DFT results

- Ni2CuAl(110) surface [#47], 8.2 Å film: PET-OMat-S (machine-learned potential) surface energy 1.71 J/m²
- Hf2NiGeSi(010) surface [#12], 7.7 Å film: PET-OMat-S (machine-learned potential) surface energy 2.07 J/m²
- Cr5Ir [P4/mmm], (110) surface, 4.0 Å film: SOGGA (remark: doubtful: it includes the strain energy of another functional's geometry) surface energy 3.36 J/m²
- Ca2Ti2SnO8 [C2/m], (110) surface, 10.5 Å film: HSE06 hybrid DFT surface energy 0.86 J/m²
- TiMo4(0001) surface [#166], 13.6 Å film: PET-OMat-S (machine-learned potential) surface energy 2.81 J/m²
- Ca2NbN3(110) surface [#15], 10.8 Å film: DFT (PBEsol) surface energy 1.27 J/m²
- Co2ZnAl3(101) surface [#123], 8.2 Å film: DFT (PBEsol) surface energy 2.08 J/m²
- Ta2Nb5(0001) surface [#166], 13.3 Å film: MACE-MPA-0 (machine-learned potential) surface energy 2.78 J/m²
- LaPtPdGa2(100) surface [#129], 4.3 Å film: DFT (PBEsol) surface energy 1.21 J/m²
- TiCoAs(010) surface [#62], 5.5 Å film: HSE06 hybrid DFT (remark: doubtful: it includes the strain energy of another functional's geometry) surface energy 2.38 J/m²
- ordered PbSe0.5Te0.5(11-20) surface [#160], 6.5 Å film: r2SCAN meta-GGA surface energy 0.31 J/m²
- RbMgCrBr6(11-20) surface [#149], 6.6 Å film: r2SCAN meta-GGA surface energy 0.20 J/m²